## wurtzite GaN (P63mc), interstitial Ta, net spin 0 μB at charge +5 and 1 μB at charge +4
DD-r²SCAN results
remark: the same atoms are lower as another defect; an unsure charge correction; from an extrapolated curve; such barriers missed their lab check, and real ones can be far lower
classical capture barrier from the configuration-coordinate curves (electron capture at charge +5): 1.36 eV